Simulation summary

mBEEF run on LiNbO3 (R3m) finished: calculated E_gap = 3.51 eV; vs experiment: LiNbO3 (R3c): optical gap 3.85 eV (single crystal, congruent composition, absorption edge at 322 nm)
SevenNet-l3i5 (machine-learned potential) run on Hf5MoNi4 (P4/mmm) finished: enthalpy of formation = -0.41 eV/atom
HSE06 run on Zr2GeP3 (P-4m2) finished: calculated E_gap = 0.00 eV
HSE06 run on RuCo3Al4 (P4/mmm) finished: enthalpy of formation = -0.59 eV/atom
SevenNet-l3i5 (machine-learned potential) run on AuPdSn4 (I-4m2) finished: enthalpy of formation = -0.16 eV/atom
PBEsol run on CrHgO2 (R-3m) finished: cell volume per atom = 13.2 Å³/atom
MS2 run on Hf6Ga2Si (P4/mmm) finished: near-Fermi-level density of states (DOS, window half-width ≈ 0.2 eV) = 0.994 states/eV per atom
MACE-MPA-0 (machine-learned potential) run on Pd3Cu7 (C2/m), -2.4% axial strain in the [001] direction finished: strain energy = 4.110 meV per atom, uniaxial tensile stress (negative in compression) = -4.382 GPa
HSE06 run on In2Al2NSb3 (Pmm2) finished: calculated E_gap = 0.00 eV
TPSS run on HfS2 (Pca21) finished: enthalpy of formation = -1.49 eV/atom
r²SCAN run on MgTaRuCu (P4_2/mmc) finished: cell volume per atom = 15.0 Å³/atom
HSE06 run on Ba3V2O3S4 (P6_3) finished: enthalpy of formation = -2.36 eV/atom
HSE06 run on Pb2I3Br (P-3m1) finished: cell volume per atom = 36.7 Å³/atom
LAK run on Cd6Si2NF (Fm-3m), constrained to the Ca6Si2NF lattice finished: calculated E_gap = 0.00 eV
LDA run on FeCo3Pd3 (Imm2), at a pressure of 8 GPa finished: magnetic moment = 1.26 μB per atom
r²SCAN+rVV10 run on hexagonal GST147, +4.5% [11-20]/[1-100] shear strain finished: strain energy = 6.279 meV per atom, tangential stress = 1.400 GPa